Crystal; Symmetry; Case; Theory; Remark; Electron band mass [m_e]
orthorhombic Na2 O3 Si1; Cmc21, no. 36; +2.4% biaxial (010) strain at constant perpendicular cell length; revPBE; -; 0.48
tetragonal Al1 N4 Sc2 Y1; I4/mmm, no. 139; +3% [100] uniaxial strain; LAK; -; 0.33
monoclinic ordered Sc0.875In0.125N; C2/m, no. 12; -; r2SCAN; -; 0.35
orthorhombic Cl2 K5 P1 S4; Amm2, no. 38; -; LAK; -; 0.55
monoclinic C1 Cl2 P2 Sr2; C2/m, no. 12; under biaxial strain of -3% in the (001) plane; PBE; -; 2.35
Sc4GaN5; C2/m; -; PBEsol; -; 0.29
cubic C4 Sn3 Zr1; P-43m, no. 215; +1.5% [001] uniaxial strain; LDA; -; 0.39
trigonal ordered In0.5Al0.5P; P3m1, no. 156; -; MS2; -; 0.37
hexagonal Mn1 S5 Zn4; P63mc, no. 186; -; PBE+U; -; 0.19
Be2ZnCd3O6; P1; -; PBEsol; -; 0.18
tetragonal Hf1 O6 Pb2 Sn1; I4mm, no. 107; at a pressure of 6 GPa; AM05; -; 0.30
Mg6SeSTe4; C222; -; PBE+D3(BJ); -; 0.21
monoclinic Al1 In2 O6 Sc1; Cm, no. 8; -; LDA; -; 0.29
monoclinic Al2 As3 Ga2 Sb1; Pm, no. 6; -; rSCAN; -; 0.12
rhombohedral Al1 As1 Cl1 Cu1; R3m, no. 160; +2.4% biaxial (0001) strain at constant perpendicular cell length; PBEsol; -; 0.18
monoclinic ordered GeS0.25Se0.75; Pm, no. 6; under biaxial strain of -1.6% in the (001) plane; rev-vdW-DF2; doubtful: the k-points may have missed a band edge, or a crossing of bands; 0.21
Pb2ZrHfO6; P4mm; -; revTPSS; -; 0.31
Cd2HgF6; Immm; -2% biaxial strain in the (100) plane; LDA; -; 0.35
K4AgAuBi2; C2/m; +0.5% biaxial strain in the (100) plane; PBE+D3(BJ); -; 0.27
W2TeO9; P-3m1; -; PBE; -; 0.60
rhombohedral Ga1 In1 O3; R-3, no. 148; at a pressure of 8 GPa; PBEsol; -; 0.20
Mg2Zn2Se3Te; Cm; -; PBEsol+D3(BJ); -; 0.14
monoclinic Lu1 O8 Sc1 Ta2; Cm, no. 8; -; r2SCAN; -; 1.89
rhombohedral Ga1 In1 N4 Y2; R3m, no. 160; fixed Y2ScInN4 cell; PBEsol; -; 0.31